Calculated properties

Q: What does r2SCAN give for Lu2TaNbO8 in P2 (remark: doubtful: it includes the strain energy of another functional's geometry)?
A: The mixing energy relative to LuTaO4 and LuNbO4 in the P2/c structure is 5.794 meV/atom.